Computed values

Formula  System  Functional  Shortest Si–O bond length [Å]  Longest Si-O bond distance [Å]
fluorine-terminated (101) surface of α-cristobalite SiO2 with 4.9 F atoms/nm²  surface Si atom (bonded to 4 O; 2.4 Å below the surface's top heavy atom; one of 4 alike)  r²SCAN+rVV10  1.61  1.62